First-principles data

Calculations on TiLi in P4/nmm with r2SCAN (remark: doubtful) yield a ⟨v_F⟩ of 2.748 10⁵ m/s.

With TPSS, we obtain for WNiP2 in P-3m1 (remark: doubtful) a ⟨v_F⟩ of 4.997 10⁵ m/s.

With WC, we obtain for Ag2CoAl in P4/mmm a ⟨v_F⟩ of 3.134 10⁵ m/s.

Calculations on Heusler MnFe2Al in Fm-3m with PBEsol (remark: not the ground state) yield a ⟨v_F⟩ of 1.171 10⁵ m/s and a highest spin moment of any atom of 2.159 μ_B.

Calculations on CuTlO2 in R-3m with AM05 yield a ⟨v_F⟩ of 1.828 10⁵ m/s.

With PBEsol, we obtain for CoAgCu in Imm2 (at 3 gigapascals) a ⟨v_F⟩ of 2.255 10⁵ m/s, a degree of spin polarisation around E_F of -76.15 % and a highest spin moment of any atom of 1.553 μ_B.

Calculations on Ag2CuSn in P3m1 (at 5 GPa) with r2SCAN yield a ⟨v_F⟩ of 9.823 10⁵ m/s.

With PBE, we obtain for TiAg in P4/nmm (in the TiCd lattice) (remark: doubtful) a ⟨v_F⟩ of 2.266 10⁵ m/s.

Calculations on CsCl-type CaPd in Pm-3m with PBE (remark: doubtful) yield a ⟨v_F⟩ of 4.828 10⁵ m/s.

Calculations on delta-TaN in Fm-3m with PBE (remark: doubtful) yield a ⟨v_F⟩ of 9.408 10⁵ m/s.

With MS2, we obtain for CoHgAsBr in P3m1 a ⟨v_F⟩ of 3.332 10⁵ m/s.

With PBEsol, we obtain for L11 NiCu a ⟨v_F⟩ of 3.532 10⁵ m/s and a highest spin moment of any atom of 0.094 μ_B.